{"compound": "a-Ga-Zn-O (cation ratio Ga:Zn = 2:1)", "system": "Ga atom (bonded to 4 O; 2.62 Å from the defect) at interstitial H (charge -1; as a hydroxyl; nearest metals Ga at 2.4 Å, Ga at 2.5 Å, Ga at 2.6 Å, Ga at 2.8 Å and Zn at 3.0 Å)", "method": "LAK on r2SCAN geometries", "remark": "such values missed their lab check; a learned potential made the glass; metals trap two of the electrons; includes a lasting rearrangement of the glass", "nuclear quadrupole coupling constant C_Q of ⁷¹Ga [MHz]": -15.6}
{"compound": "amorphous phase of In-Ga-Zn-O with 10:1:1 cation stoichiometry", "system": "O atom (bonded to 4 In; 2.72 Å from the defect) at interstitial H (charge -1; as a hydroxyl; nearest metals Zn at 2.5 Å, In at 2.6 Å, In at 2.8 Å, In at 2.9 Å and In at 3.3 Å)", "method": "LAK on r2SCAN geometries", "remark": "such values missed their lab check; a learned potential made the glass; it may ionize in a larger cell; metals trap two of the electrons, and in HSE06 such forms are almost never as stable as charge +1; the sign means little, as η is near 1", "¹⁷O C_Q [MHz]": -3.10}
{"compound": "clean Si(111) surface in its 2×2 reconstruction with adatoms", "system": "band of the Si-H stretch of SiH bonded to three Si (mixed with the antisymmetric Ge-H stretch of GeH3 bonded to Si; one mode per cell) at the reacting site after the step GeH4(g) → GeH3* + H* (at an adatom and the nearest rest atom (bare Si and bare Si)), A_cell = 1.5 nm²", "method": "r2SCAN+rVV10", "remark": "the product may have lower forms", "ω_harm [1/cm]": 2149, "Morse-corrected vibrational frequency [1/cm]": 2069, "harmonic wavenumber with deuterium substituted for hydrogen [1/cm]": 1545}
{"compound": "theta-alumina", "system": "silicon atom occupying an aluminum lattice site next to a silicon atom occupying an aluminum lattice site (Si_Al–Si_Al), lowest-energy configuration for each charge state", "method": "DD-r2SCAN", "remark": "not checked against measurements", "lowest eigenvalue of the elastic dipole tensor in charge state -2, with the Fermi level at the VBM (positive for lattice expansion) [eV]": 11.9, "intermediate principal value of the elastic dipole tensor (positive = expansive) for charge state -2, Fermi level at the VBM [eV]": 11.9, "maximum principal elastic dipole, charge -2, E_F − E_VBM = 0 (positive for expansion) [eV]": 39.7}
{"compound": "amorphous phase of In-Ga-Zn-O with 4:1:1 cation stoichiometry", "system": "In atom (bonded to 6 O; 3.33 Å from the defect) at interstitial H (charge -1; as H on metal; nearest metals Ga at 1.6 Å, In at 2.8 Å, In at 3.1 Å, In at 3.3 Å and Ga at 3.3 Å)", "method": "DFT-r2SCAN", "remark": "not checked against measurements; a learned potential made the glass; usually not the lowest form at this charge; without the cell's charged background, about 0.2 eV higher per unit of positive charge; with the core hole its sign may differ", "initial-state contribution to the In 1s binding energy shift from the average over In atoms in the defect-free film [eV]": -0.11, "In 1s binding energy shift in the initial-state approximation, relative to the same atom without the defect [eV]": -0.12}
{"compound": "sandwich of non-crystalline ZrO2 between TiN(001) slabs (oxygen content raised by 5.2 atoms per nm²)", "system": "Ti atom (bonded to 5 N at 2.00 to 2.16 Å and 1 F at 2.10 Å; bonded to the added F; in the electrode's outer plane) at F on O's site (1.9 Å into the amorphous ZrO2 from the electrode's outer plane) in a stack", "method": "DFT-r2SCAN", "remark": "one small model of the interface", "ground-state Bader charge of Ti [e]": 1.97}
{"compound": "fluorine interstitial defect in a-Ga-Zn-O, Ga/Zn = 1/2", "system": "at a site where it rests at charge -1 as a fluoride ion, with F bonded to Zn at 2.05 Å, Zn at 2.05 Å, Zn at 2.09 Å, Zn at 2.44 Å, Fermi level at the conduction band minimum, against ½F2", "method": "DD-PBE0", "remark": "a learned potential made the glass; not checked against measurements; one site in one model", "defect formation energy, q = -1 [eV]": -4.14}
{"compound": "reaction of SiF3-SiH3 with H2O2/NH3 in water (Si-Si bond oxidation, silicon cluster model)", "system": "multi-step oxidation pathway, 3 extra explicit waters, 1 mol L⁻¹ pre-associated etchant", "method": "ωB97M-V/SMD//B3LYP-D4", "remark": "this method missed its lab check; a deeper minimum may come first, from which it would be higher", "gas-phase electronic contribution to the activation free energy at 25 °C [kJ mol⁻¹]": -3.1, "continuum solvation contribution to the Gibbs energy of activation at 25 °C [kJ mol⁻¹]": 45.1, "zero-point component ΔE_ZPE of the Gibbs activation energy at 25 °C [kJ mol⁻¹]": -5.6, "thermal enthalpy contribution to the Gibbs free energy of activation at 25 °C [kJ mol⁻¹]": -1.0, "entropic component of the activation free energy (−TΔS, 25 °C) [kJ mol⁻¹]": 2.3}
{"compound": "amorphous In-Ga-Zn oxide (In:Ga:Zn = 2:1:3)", "system": "Zn atom (bonded to 4 O at 1.94 to 2.00 Å), defect-free, quenched sample 7", "method": "HSE06 on r2SCAN geometries", "remark": "such values missed their lab check; a learned potential made the glass", "QCC C_Q for Zn-67 [MHz]": -12.5}
{"compound": "a-In-Zn-O (cation ratio In:Zn = 1:3)", "system": "In atom (bonded to 6 O at 2.10 to 2.37 Å), quenched, defect-free, sample ID 6", "method": "DFT-r2SCAN", "remark": "such values missed their lab check, which had only other elements; a learned potential made the glass; the sign means little, as η is near 1", "¹¹⁵In C_Q [MHz]": 239, "asymmetry parameter η of the electric field gradient tensor": 0.93}
{"compound": "a-In-Zn-O (cation ratio In:Zn = 1:1)", "system": "O atom (bonded to 2 In and 2 Zn; 2.55 Å from the defect) at an O vacancy (charge +2; the missing O was bonded to 4 In; nearest metals In at 2.2 Å, In at 2.3 Å, In at 2.4 Å, In at 2.8 Å and Zn at 3.2 Å)", "method": "HSE06 on r2SCAN geometries", "remark": "such values missed their lab check; a learned potential made the glass", "¹⁷O C_Q [MHz]": 3.66}
{"compound": "a-Ga-Zn-O (cation ratio Ga:Zn = 5:1)", "system": "O atom (bonded to 3 Ga at 1.85 to 1.89 Å) (the highest in coupling of 4 such), quenched, defect-free, sample ID 8", "method": "HSE06 on r2SCAN geometries", "remark": "such values missed their lab check; a learned potential made the glass", "¹⁷O C_Q [MHz]": 6.06}